| Formula | Theory | Remark | Result |
|---|---|---|---|
| La$_2$SiO$_5$(100) [P2$_1$/c] with a CuGaSe$_2$(101) [I$\bar{4}$2d] overlayer | r2SCAN+rVV10 | - | work of separation 0.627 J/m²; shortest distance across 1.94 Å; interface dipole 1.37 eV |
| TiRu(110) [Pm$\bar{3}$m] with an YIr$_2$(110) [Fd$\bar{3}$m] overlayer | r2SCAN+rVV10 | - | work of separation 4.69 J/m²; shortest distance across 2.31 Å; contact potential -0.0814 eV |
| Fm-3m Pt(100) on I-4 ZnAl2Te4(100) | r2SCAN+rVV10 | this method failed a lab check: work of separation | work of separation 2.48 J/m² |
| Cu(111) [Fm$\bar{3}$m] with an Ag(111) [Fm$\bar{3}$m] overlayer | r2SCAN+rVV10 | - | work of separation 2.63 J/m²; shortest distance across 2.49 Å; contact potential -0.437 eV |
| RbDyO$_2$(10$\bar{1}$4) [R$\bar{3}$m] with an Ag(111) [Fm$\bar{3}$m] overlayer | r2SCAN+rVV10 | this method failed a lab check: work of separation | work of separation 0.658 J/m² |
| ScSi(010) [Cmcm] with a HoRh(110) [Pm$\bar{3}$m] overlayer, coincidence cell 3 | r2SCAN+rVV10 | - | work of separation 2.09 J/m²; shortest distance across 2.40 Å; contact potential 1.09 eV |
| TiSi(001) [Pnma] with a Pm(0001) [P6$_3$/mmc] overlayer, coincidence cell 2 | r2SCAN+rVV10 | - | work of separation 2.74 J/m²; shortest distance across 2.85 Å; contact potential -0.550 eV |
| KYS$_2$(0001) [R$\bar{3}$m] with a ZrPtGe(001) [Pnma] overlayer | r2SCAN+rVV10 | this method failed a lab check: work of separation | work of separation 0.559 J/m² |
| P63/mmc MoSe2(0001) on I4/mmm Cs2HgO2(001) | r2SCAN+rVV10 | - | work of separation 0.237 J/m²; shortest distance across 3.68 Å; interface dipole 1.50 eV |
| F-43m BN(110) on F-43m GaP(110) | r2SCAN+rVV10 | - | work of separation 0.382 J/m²; shortest distance across 1.84 Å; interface dipole 0.578 eV |
| Fm-3m RbF(100) on Fd-3m Ge(110), fit 3 | r2SCAN+rVV10 | - | work of separation 0.215 J/m²; shortest distance across 2.14 Å; interface dipole -1.98 eV |
| Cu(111) [Fm$\bar{3}$m] with an Ac(111) [Fm$\bar{3}$m] overlayer, coincidence cell 2 | r2SCAN+rVV10 | - | work of separation 2.58 J/m²; shortest distance across 2.92 Å; contact potential -1.74 eV |
| Ir(111) [Fm$\bar{3}$m] with a Ti(0001) [P6$_3$/mmc] overlayer, coincidence cell 2 | r2SCAN+rVV10 | - | work of separation 6.36 J/m²; shortest distance across 2.36 Å; contact potential -1.18 eV |
| NaN3 (11-20)/BaSnF6 (11-20) stack | r2SCAN+rVV10 | - | work of separation 0.505 J/m²; shortest distance across 2.29 Å; interface dipole -0.441 eV |
| film of Sb(0001) on baddeleyite-type ZrO$_2$(001) | r2SCAN+rVV10 | this method failed a lab check: a work of adhesion's change between two substrates | work of separation 0.450 J/m²; work of adhesion (at most twice the metal's surface energy) 0.447 J/m² |
| P-6m2 WC(10-10) on C2/m MgMoO4(110) | r2SCAN+rVV10 | this method failed a lab check: work of separation | work of separation 0.450 J/m² |
| ZrO$_2$(11$\bar{1}$) [P2$_1$/c] with a KInTe$_2$(110) [I4/mcm] overlayer | r2SCAN+rVV10 | - | work of separation 0.450 J/m²; shortest distance across 2.49 Å; interface dipole -1.27 eV |
| P4/nmm BaZrN2(001) on P-62m SrAs(10-10) | r2SCAN+rVV10 | - | work of separation 0.667 J/m²; shortest distance across 2.89 Å; interface dipole -1.22 eV |
| F-43m CdS(110) on Cmcm Sr2Ta2O7(010), fit 2 | r2SCAN+rVV10 | - | work of separation 0.418 J/m²; shortest distance across 2.28 Å; interface dipole 0.502 eV |
| SrCO$_3$(101) [Pnma] with a Ta(100) [Im$\bar{3}$m] overlayer | r2SCAN+rVV10 | this method failed a lab check: work of separation | work of separation 0.747 J/m² |
| CuInS$_2$(110) [I$\bar{4}$2d] with a SiC$_2$N$_4$(110) [Pn$\bar{3}$m] overlayer | r2SCAN+rVV10 | - | work of separation 0.365 J/m²; shortest distance across 2.12 Å; interface dipole -0.205 eV |
| Fm-3m PbSe(100) on P42/mnm SnO2(100) | r2SCAN+rVV10 | - | work of separation 0.434 J/m²; shortest distance across 2.67 Å; interface dipole -1.02 eV |
| C(100) [Fd$\bar{3}$m] with a Ti$_2$AlC(0001) [P6$_3$/mmc] overlayer, coincidence cell 2 | r2SCAN+rVV10 | this method failed a lab check: work of separation | work of separation 5.92 J/m² |
| AgSbF$_6$(100) [Ia$\bar{3}$] with a NbN(100) [Fm$\bar{3}$m] overlayer | r2SCAN+rVV10 | this method failed a lab check: work of separation | work of separation 2.26 J/m² |
| P63/mmc Tm(10-10) on C2/c PrNbO4(010) | r2SCAN+rVV10 | this method failed a lab check: work of separation | work of separation 1.82 J/m² |
| SrHBr(001) [P4/nmm] with a PbS(100) [Fm$\bar{3}$m] overlayer | r2SCAN+rVV10 | - | work of separation 0.338 J/m²; shortest distance across 3.20 Å; interface dipole -0.0330 eV |
| ZnS(110) [F$\bar{4}$3m] with an YH$_2$(110) [Fm$\bar{3}$m] overlayer | r2SCAN+rVV10 | this method failed a lab check: work of separation | work of separation 1.47 J/m² |
| Ba$_2$OTe(001) [P4/nmm] with a SiSe$_2$(110) [Ibam] overlayer | r2SCAN+rVV10 | - | work of separation 0.207 J/m²; shortest distance across 3.35 Å; interface dipole 0.0750 eV |
| InSe(0001) [P$\bar{6}$m2] with a RuAl(100) [Pm$\bar{3}$m] overlayer | r2SCAN+rVV10 | this method failed a lab check: work of separation | work of separation 1.85 J/m² |
| V$_3$Ge(100) [Pm$\bar{3}$n] with a Pt(111) [Fm$\bar{3}$m] overlayer, coincidence cell 2 | r2SCAN+rVV10 | - | work of separation 5.18 J/m²; shortest distance across 2.38 Å; contact potential 2.10 eV |
| CuS(0001) [P6$_3$/mmc] with a WB(001) [I4$_1$/amd] overlayer | r2SCAN+rVV10 | - | work of separation 2.10 J/m²; shortest distance across 2.01 Å |
| CaTe(100) [Fm$\bar{3}$m] with a CaB$_2$O$_4$(101) [Pbcn] overlayer | r2SCAN+rVV10 | - | work of separation 0.520 J/m²; shortest distance across 2.27 Å; interface dipole 0.168 eV |